Simulation summary

LDA predicts that the (100) NiTi surface (P2₁/m, monoclinic) (11.3 Å thick film) (remark: doubtful: it includes the strain energy of another functional's geometry) has a surface energy γ of 2.4 J m-2.